[HSEsol] ZrGaAl₂ in I4/mmm, substitutional Sn on the Ga site (Sn_Ga), on 1 of 9 sublattice sites: density of states within about 0.4 eV of the Fermi energy = 0.241 states/eV per atom